Simulation summary

- 1T-chromium diselenide (0001), slab: large: the study of adsorption in BEEF-vdW (on RPBE's structures) σ_BEEF-vdW(ΔE_ads(O)) 0.05 eV, σ(E_ads) of OOH from the BEEF-vdW ensemble 0.18 eV, Bayesian error estimate (BEEF-vdW) for the difference in oxygen and OOH adsorption energies 0.15 eV
- Pd3Pt3BeSb2 (10-10) [P-62m, hexagonal], slab: large: the study of adsorption in BEEF-vdW (on RPBE's structures) σ_BEEF-vdW(ΔE_ads(O)) 0.24 eV, σ(E_ads) of OH from the BEEF-vdW ensemble 0.19 eV, Bayesian error estimate (BEEF-vdW) for the difference in oxygen and OH adsorption energies 0.12 eV
- Hf2Zr2Hg2C3 (0001) [P-3m1, trigonal]: the study of adsorption in BEEF-vdW (on RPBE's structures) σ_BEEF-vdW(ΔE_ads(O)) 0.22 eV
- FeIr3 (0001) [P6_3/mmc, hexagonal], slab: large: the study of adsorption in BEEF-vdW (on RPBE's structures) σ_BEEF-vdW(ΔE_ads(O)) 0.14 eV
- CaPt2Sn3 (111) [Pn-3m, cubic], slab: large: the study of adsorption in BEEF-vdW (on RPBE's structures) σ_BEEF-vdW(ΔE_ads(O)) 0.37 eV, σ(E_ads) of CO from the BEEF-vdW ensemble 0.20 eV, Bayesian error estimate (BEEF-vdW) for the difference in oxygen and CO adsorption energies 0.52 eV
- copper diselenide (CuSe2) [Pa-3, cubic], (100)-oriented surface: the study of adsorption in BEEF-vdW (on RPBE's structures) σ_BEEF-vdW(ΔE_ads(O)) 0.18 eV, σ(E_ads) of OOH from the BEEF-vdW ensemble 0.36 eV, Bayesian error estimate (BEEF-vdW) for the difference in oxygen and OOH adsorption energies 0.25 eV
- Pd2Cu3Hg2 (010) [Cmmm, orthorhombic]: the study of adsorption in BEEF-vdW (on RPBE's structures) σ_BEEF-vdW(ΔE_ads(O)) 0.16 eV, σ(E_ads) of OOH from the BEEF-vdW ensemble 0.25 eV, Bayesian error estimate (BEEF-vdW) for the difference in oxygen and OOH adsorption energies 0.17 eV
- Pd6Au3In (0001) [R-3m, rhombohedral]: the study of adsorption in BEEF-vdW (on RPBE's structures) σ_BEEF-vdW(ΔE_ads(O)) 0.24 eV, σ(E_ads) of OH from the BEEF-vdW ensemble 0.21 eV, Bayesian error estimate (BEEF-vdW) for the difference in oxygen and OH adsorption energies 0.13 eV
- Zr12Si8SeS3 [P21/m], (001) surface: the study of adsorption in BEEF-vdW (on RPBE's structures) σ_BEEF-vdW(ΔE_ads(O)) 0.33 eV
- TaNi2Pd (001) [P2_1/m, monoclinic]: the study of adsorption in BEEF-vdW (on RPBE's structures) σ_BEEF-vdW(ΔE_ads(O)) 0.15 eV, σ_BEEF-vdW(ΔE_ads(C)) 0.24 eV, spread of the difference between the C* and O* binding energies across the BEEF-vdW ensemble 0.33 eV
- Pt3Cu2Au3B [P-62m], (11-20) surface, slab: large: the study of adsorption in BEEF-vdW (on RPBE's structures) σ_BEEF-vdW(ΔE_ads(O)) 0.32 eV, σ(E_ads) of OH from the BEEF-vdW ensemble 0.28 eV, Bayesian error estimate (BEEF-vdW) for the difference in oxygen and OH adsorption energies 0.09 eV
- Sc5Hf2Cd2B12 (0001) [P-3m1, trigonal], slab: large: the study of adsorption in BEEF-vdW (on RPBE's structures) σ_BEEF-vdW(ΔE_ads(O)) 0.28 eV